DFT results

crystal  symmetry  system  method  result
B2 RhAl  Pm-3m  -  PBE  electronic DOS in a window of about ±0.2 eV centered on the Fermi energy 0.288 states/eV per atom
ordered BeCd0.5Zn0.5Te1.5Se0.5 (0 1 0) surface  Cm, #8  film 10.3 angstroms in thickness  PBEsol  γ_surf 0.37 J/m²
ordered W0.75Mo0.25O3  P4mm, #99  -  PBEsol  cell parameter a 5.300 Å; c lattice constant 7.923 Å
wurtzite ZnSe (10-10) surface  -  film 3.5 angstroms in thickness  r²SCAN  ⟨d_NN⟩ 2.371 Å; separation of the film's two opposite outermost atomic planes 1.626 Å; shortest interatomic distance 2.371 Å